Formula	Symmetry	Case	Functional	Density of states at the Fermi energy [states/eV per atom]	avg. Fermi velocity v_F [10⁵ m/s]
trigonal PbSiGe2	#156	at 3 GPa	PW91	0.216	4.431